First-principles data

According to r2SCAN on r2SCAN+rVV10 geometries, a surface Hf atom (bonded to 5 F and O; 1.8 Å below the surface's top heavy atom) of a-HfO₂ with F coverage of 6.7 nm⁻² (remark: one small patch, and a learned potential made the glass; the surface is metastable, as it has a lower form) has a ground-state Bader charge of Hf of 2.73 e and a Bader charge on core-ionised Hf, counting the hole's positive charge of 2.93 e.